Q: What does DFT-PBE give for BaCaTiNbO6 in Pmmm, orthorhombic (remark: doubtful: it includes the strain energy of another functional's geometry)?
A: The energy of mixing ΔE_mix (reference states: Ba2TiNbO6 and Ca2TiNbO6, both in space group P4/mmm) is 8.112 meV/atom.